1. CH3OH(ads) → CH3(ads) + OH(ads) on O-covered Rh(111), initial O coverage 11.9 atoms nm⁻², 1.01 nm² of surface per periodic cell: rev-vdW-DF2 C-O distance in the transition state (breaking bond) 2.33 Å, magnitude of the transition state's imaginary frequency (rigid slab) 411 cm-1, net Bader charge on the adsorbate in the transition state -0.01 e, zero-point correction to the forward barrier -0.15 eV